Calculated properties

formula	system	theory	shortest Mo-Si distance from the antisite atom [Å]	shortest Mo-Mo distance from the antisite atom [Å]	Bader charge of the Mo antisite atom [e]	Hirshfeld magnetic moment of the Mo antisite atom [μB]	Voronoi volume of the Mo antisite atom [Å³]
molybdenum substituted for silicon at the (112)[1-10] symmetrical tilt grain boundary in C11b-structured MoSi2	ground-state site, a single antisite atom per 0.82 nm²	r2SCAN meta-GGA	2.40	2.60	0.37	0.00	16.0